Simulation summary

PET-OMAD-S (machine-learned potential) gives the (110) surface of TiRuRhAl (F-43m) (4.3 Å film) a specific surface energy of 2.3 J/m².
PET-MAD-S 1.6 (machine-learned potential) predicts that hexagonal Zr$_5$Ge$_3$N (P6$_3$/mcm) has a G$_H$ of 71.35 GPa, a VRH Young's modulus of 178.4 GPa, an elastic stiffness coefficient c$_{11}$ of 241.1 GPa, an elastic stiffness coefficient c$_{12}$ of 74.73 GPa, an elastic stiffness coefficient c$_{13}$ of 73.63 GPa and an elastic stiffness coefficient c$_{33}$ of 163.4 GPa.
DFT (PBEsol) predicts that the (001) facet of monoclinic BaSiSe$_3$ (C2/m) (film 16.0 angstroms in thickness) has a specific surface energy of 0.1 J/m².
DFT (PBEsol) predicts that tetragonal PdNiCu (I4mm) has a bulk modulus of 196 GPa.
optPBE-vdW gives a neutral As interstitial in CaCu6As2 (P4/mmm) (36-atom cell, from the pure elements) (remark: doubtful: it includes the strain energy of another functional's geometry) a formation enthalpy of 1.7 eV.
r2SCAN meta-GGA gives the neutral Hf self-interstitial in tetragonal HfZr$_2$Pt$_4$Sb$_4$ (I-42m) (relative to the pure elements, supercell of 33 atoms) a formation enthalpy of 1.0 eV.
r2SCAN meta-GGA gives the (11-20) facet of rhombohedral dibarium nitride (R-3m) (film 7.9 angstroms in thickness) a DOS near E$_F$ (about ±0.2 eV) of 0.396 states/eV per atom.
HSE06 hybrid DFT predicts that the neutral Pd vacancy (next to 8 Au and 4 Pd) in monoclinic Pd$_3$Au$_4$Cu (C2/m) (relative to the pure elements, supercell of 32 atoms) (remark: doubtful: it includes the strain energy of another functional's geometry) has a formation enthalpy of 1.1 eV.